Computed values

Within r2SCAN, RuCoAl (Cmcm) (+0.8% biaxial strain in the (001) plane) (remark: without LO-TO splitting) is found to have a highest-frequency Γ mode without LO–TO splitting of 418 1/cm.
Within HSE06, CaMgZnAl (F$\bar{4}$3m) (at 6 GPa) (remark: without LO-TO splitting) is found to have a highest-frequency Γ mode without LO–TO splitting of 294 1/cm.
Within r2SCAN, CsAgHfF6 (P312) (remark: without LO-TO splitting) is found to have a highest-frequency Γ mode without LO–TO splitting of 577 1/cm.
In$_{3}$BN$_{3}$P (P3m1) was studied in PBEsol+D3(BJ)-ATM (remark: doubtful; without LO-TO splitting), where its highest-frequency Γ mode without LO–TO splitting equals 920 1/cm.
MgGa$_{2}$SiN$_{4}$ (I$\bar{4}$2m) (biaxial ε$_{∥}$ = -3%, (001) plane) was studied in r2SCAN (remark: without LO-TO splitting), where its highest-frequency Γ mode without LO–TO splitting equals 827 1/cm.
Within PBEsol, SiN$_{2}$ (Pa$\bar{3}$) ([110] axis strained uniaxially by +0.5%) (remark: without LO-TO splitting) is found to have a highest-frequency Γ mode without LO–TO splitting of 1021 1/cm.
Within r2SCAN+D3(BJ), HfNb$_{2}$S$_{6}$ (P$\bar{3}$1m) (remark: without LO-TO splitting) is found to have a highest-frequency Γ mode without LO–TO splitting of 373 1/cm.
Within HSE06, K$_{2}$ZnSe$_{2}$ (Ibam) (in the unit cell of K$_{2}$ZnTe$_{2}$) (remark: without LO-TO splitting) is found to have a highest-frequency Γ mode without LO–TO splitting of 193 1/cm.
B19 MoIr ([001] axis strained uniaxially by -2%) was studied in MACE-MPA-0 (machine-learned potential) (remark: without LO-TO splitting), where its highest-frequency Γ mode without LO–TO splitting equals 202 1/cm.
Within PET-MAD-S 1.6 (machine-learned potential), Fr2AgGaF6 (Fm-3m) (remark: without LO-TO splitting) is found to have a highest-frequency Γ mode without LO–TO splitting of 466 1/cm.
spinel MgV$_{2}$O$_{4}$ (Fd$\bar{3}$m) (biaxial ε$_{∥}$ = +2%, (001) plane) was studied in PBEsol (remark: not the ground state; without LO-TO splitting), where its highest-frequency Γ mode without LO–TO splitting equals 663 1/cm.
ZrAu (P4/nmm) was studied in r2SCAN (remark: without LO-TO splitting), where its highest-frequency Γ mode without LO–TO splitting equals 214 1/cm.
NaYSeTe (I212121) (+0.8% biaxial strain in the (001) plane) was studied in r2SCAN (remark: without LO-TO splitting), where its highest-frequency Γ mode without LO–TO splitting equals 225 1/cm.
Mn$_{3}$Ga$_{2}$Al (Cmmm) was studied in PET-OMat-S (machine-learned potential) (remark: without LO-TO splitting), where its highest-frequency Γ mode without LO–TO splitting equals 317 1/cm.
Within HSE06, SrBaBr$_{2}$ (R$\bar{3}$m) (in the unit cell of SrCaBr$_{2}$) (remark: without LO-TO splitting) is found to have a highest-frequency Γ mode without LO–TO splitting of 145 1/cm.
Within EAM (force field), TaPd$_{2}$Ni (P4/mmm) (biaxial ε$_{∥}$ = -2.4%, (001) plane) (remark: doubtful: it relaxed to a cell whose proportions differ from the given one's by over 8%; without LO-TO splitting) is found to have a highest-frequency Γ mode without LO–TO splitting of 254 1/cm.
Within HSE06, ZrMo$_{3}$N$_{2}$ (Amm2) (remark: without LO-TO splitting) is found to have a highest-frequency Γ mode without LO–TO splitting of 705 1/cm.
D022-MgAl3 (I4/mmm) was studied in r2SCAN (remark: without LO-TO splitting), where its highest-frequency Γ mode without LO–TO splitting equals 318 1/cm.
Within PET-OMat-S+D3(BJ) (machine-learned potential), ZrS3 (P21/m) (remark: without LO-TO splitting) is found to have a highest-frequency Γ mode without LO–TO splitting of 518 1/cm. In experiments on it, the highest zone-centre phonon is 529 cm⁻¹ (298 K, Ag mode, Raman).
Within MACE-MPA-0 (machine-learned potential), RhCuTe$_{4}$ (P2/m) (at 8 GPa) (remark: without LO-TO splitting) is found to have a highest-frequency Γ mode without LO–TO splitting of 199 1/cm.
CuZr$_{2}$N (R$\bar{3}$m) was studied in PBEsol (remark: without LO-TO splitting), where its highest-frequency Γ mode without LO–TO splitting equals 495 1/cm.
La$_{2}$TaNb$_{3}$Ir$_{4}$ (C222) was studied in PBEsol (remark: without LO-TO splitting), where its highest-frequency Γ mode without LO–TO splitting equals 276 1/cm.
GaAl2BAs4 (P3m1) was studied in rev-vdW-DF2 (remark: without LO-TO splitting), where its highest-frequency Γ mode without LO–TO splitting equals 593 1/cm.
Within optB88-vdW, BaMg$_{2}$Cu$_{2}$ (I4/mmm) (remark: without LO-TO splitting) is found to have a highest-frequency Γ mode without LO–TO splitting of 260 1/cm.